DFT results

r2SCAN meta-GGA gives potassium nitrite (Cm) an avg. Bader charge (K) of 0.89 e, an avg. Bader charge (N) of 0.47 e and an avg. Bader charge (O) of -0.68 e.
r²SCAN+rVV10 gives titanium azide trichloride (P1̄) a C24 of 0.3 GPa, a C25 of -1.2 GPa, a C26 of -1.6 GPa, a C34 of 0.3 GPa, a C35 of -1.1 GPa and a C36 of -1.7 GPa.
r²SCAN+rVV10 gives Pu2Br2Cl3 (C2/m) a μ_Pu of 5.13 μB.
r²SCAN+U predicts that LiNbO3-type FeO₃Sc has a modulus of elasticity in shear of 85.5 GPa, a Young's modulus E of 224 GPa, a Poisson ratio of 0.31, a mass per unit volume of 4.54 g/cm^3, an inverse volume compressibility of 193 GPa and a universal anisotropy factor AU of 0.12.
r2SCAN meta-GGA gives La2Ni4InP3 (P-4m2) a Vzz at the La nucleus of -7.55 ×10²¹ V/m², a La quadrupolar asymmetry parameter ηQ of 0.82, a modulus of the lanthanum nuclear quadrupole coupling e²Qq/h of 37.6 MHz, a highest La NQR frequency of 7.47 MHz, a Vzz at the In nucleus of -18.7 ×10²¹ V/m² and an In quadrupolar asymmetry parameter ηQ of 0.00.
r2SCAN meta-GGA predicts that the Mössbauer signal from 119Sn nuclei in O₁₂Sb₄Sn (I4/mmm) has an isomeric shift of Sn referred to CaSnO₃ or SnO₂ of 0.14 mm/s, a quadrupole splitting ΔEQ of Sn of 0.09 mm/s, a Vzz at the Sn nucleus of -1.03 ×10²¹ V/m² and a Sn quadrupolar asymmetry parameter ηQ of 0.00.
r²SCAN+rVV10 gives C5H13ClN2O (P21) a mh* along b of 4.7 mₑ and a hole mass along the a-axis of 20 mₑ.
r2SCAN meta-GGA predicts that Co₇Ni₂ (P3̄1m) has a g(EF) of 0.89 per eV per atom.
r2SCAN meta-GGA gives AgIn6Sn (P-1) an unscreened plasma energy of the conduction electrons of 6.00 eV, a lowest of the three principal unscreened plasma energies of 5.64 eV, a lowest plasmon energy ħω_pl of 11.06 eV, a plasmonic figure of merit −ε′/ε″ at 633 nm of 1.6, a solar absorptance of an opaque sample of 17 % and a visible transmittance T_vis at a film thickness of 10 nm of 19 %.
r2SCAN meta-GGA predicts that Li₂OS₂Ti (P2₁/c) has a Vzz at the Ti nucleus of -2.75 ×10²¹ V/m², a Ti quadrupolar asymmetry parameter ηQ of 0.23, a modulus of the titanium nuclear quadrupole coupling e²Qq/h of 16.4 MHz, a highest Ti NQR frequency of 3.50 MHz, a Vzz at the O nucleus of -0.69 ×10²¹ V/m² and an O quadrupolar asymmetry parameter ηQ of 0.90.
HSE06 hybrid DFT gives BaTe₈Zr₄ (R3̄m) a calculated electronic band gap of 0.00 eV.
r2SCAN meta-GGA predicts that CePdZn (P6̄2m) has a Ce 5d PDOS per atom integrated over occupied states of 2.4, a barycentre of the filled part of the Ce 5d band referenced to the Fermi energy of -2.26 eV, a Ce 4f PDOS per atom integrated over occupied states of 1.2, a barycentre of the filled part of the Ce 4f band referenced to the Fermi energy of -0.29 eV, a Pd 4d PDOS per atom integrated over occupied states of 9.3 and a barycentre of the filled part of the Pd 4d band referenced to the Fermi energy of -3.52 eV.
r²SCAN+U gives F₁₁UZr₂ (Ibam) a nearest-neighbour Zr–F distance of 2.03 angstrom and a nearest-neighbour U–F distance of 2.42 angstrom.
r2SCAN meta-GGA gives CuGaMgRh (Pmmm) a modulus of the gallium nuclear quadrupole coupling e²Qq/h of 29.8 MHz and a highest Ga NQR frequency of 14.9 MHz.
r2SCAN meta-GGA gives CaPd₁₀Sr (Pmmm) a mean Bader basin volume V_Bader of Sr of 17.7 Å³, a mean Bader basin volume V_Bader of Ca of 13.8 Å³ and a mean Bader basin volume V_Bader of Pd of 18.7 Å³.
r2SCAN meta-GGA predicts that PbSr (Cmcm) has a C11 of 62.7 GPa, a C12 of 14.8 GPa, a C13 of 19.6 GPa, a C22 of 59.1 GPa, a C23 of 17.8 GPa and a C33 of 57.1 GPa.
r2SCAN meta-GGA predicts that NaPb2NpO6 (P21/c) has a me* of 37.00 mₑ.
r2SCAN meta-GGA gives FeNi₁₂Pt₃ (P4/mmm) a N(EF) including spin-orbit coupling of 1.10 per eV per atom and a cohesive energy with SOC of 4.77 eV per atom.
r2SCAN meta-GGA predicts that As₃Ca₃Ni₂ (Cmcm) has a mean Bader basin volume V_Bader of Ca of 13.9 Å³, a mean Bader basin volume V_Bader of Ni of 16.5 Å³ and a mean Bader basin volume V_Bader of As of 27.5 Å³.
r2SCAN meta-GGA predicts that argyrodite-type Ag₇S₆Ta (Pc) has an inverse volume compressibility of 33.7 GPa.
r2SCAN meta-GGA gives Ca₂LiPt₄Si₃ (P4̄m2) a formation enthalpy of -1.01 eV per atom.
r2SCAN meta-GGA predicts that Au₈TiZn₂ (C2/m) has a formation enthalpy of -0.21 eV per atom.
r2SCAN meta-GGA gives winstanleyite (titanium tellurite) an energy spacing of the two uppermost valence bands of 0.00 eV.
r2SCAN meta-GGA gives Cu₃Mg₉Y (C2/m) a CIELAB lightness of 87, a CIELAB red-green coordinate a* of -1, a CIELAB b* (+ yellow, − blue) of 1 and a C* value in CIELAB color space of 1.